Computed values

## Cs2ThTe3 [C2/m]
r²SCAN+rVV10 results
hole effective mass at 15° from [10−1]: 1.3 m_e
hole effective mass along the b axis: 2.2 m_e
hole effective mass at 10° from [101]: 4.2 m_e